## intermetallic Hf3Co4Al (R-3m)
r²SCAN results
bulk modulus: 164 GPa

## intermetallic Ag2CoNiAl4 (P4mm), fixed Ru2CoNiAl4 cell
PET-OMat-S (machine-learned potential) results
bulk modulus: 197 GPa

## cobalt iridium silicide (Co2IrSi2) (P3m1)
PET-OMat-S (machine-learned potential) results
bulk modulus: 172 GPa

## calcium nickel vanadium oxide (Ca3NiVO6) (R-3c)
MACE-MPA-0 (machine-learned potential) results
bulk modulus: 123 GPa